First-principles data

We ran hybrid DFT (HSE06) on the (100) facet of TiAlN [I-4m2, No. 119] (4.2 Å film) and found that its N(E) within ~0.2 eV of EF is 0.489 states/eV per atom.

When the (001) surface of Pb5Se4Te [I4/mmm] (15.4 Å film) is calculated with BEEF-vdW (remark: doubtful: it includes the strain energy of another functional's geometry), the γ_surf is 0.26 J/m^2.

When Sc4InBiN2 [P-6m2, No. 187] is calculated with hybrid DFT (HSE06) (remark: doubtful: it includes the strain energy of another functional's geometry), the E_form is -1.26 eV/atom.

When Mo2RhCo5 [Amm2, No. 38] is calculated with DFT (PBEsol) (remark: doubtful: the average over energy may be far from the value at the Fermi level itself, and can even change the other way), the N(E) within ~0.4 eV of EF is 0.890 states/eV per atom and the degree of spin polarisation around EF is -1.05 %.

We ran DFT (r2SCAN) on a neutral Si-on-Au antisite (site 1 of 3) in Sr2Au4ZnSi3 [P-4m2, No. 115] (30-atom cell) and found that its mean outward relaxation of the nearest neighbours around the defect is -0.046 Å and its maximum host-atom displacement is 0.053 Å.

When substitutional W on the Hf site in ordered Hf0.2Ti0.8C [R-3m, No. 166] (1 in 4) is calculated with DFT (r2SCAN), the N(E) within ~0.4 eV of EF is 0.168 states/eV per atom.

When the (001) surface of Hf4NbN4 [I4/m] (9.1 Å film) is calculated with HSEsol, the N(E) within ~0.2 eV of EF is 0.281 states/eV per atom.

We ran DFT (PBEsol) on YScTaNbO8 [P2] and found that its calculated density is 6.195 g cm⁻³, its mean nearest-neighbor separation is 1.957 Å, its unit cell dimension a is 4.975 Å, its unit cell dimension b is 5.608 Å, its cell parameter along the c axis is 5.157 Å and its cell angle beta (conventional cell) is 93.59 deg.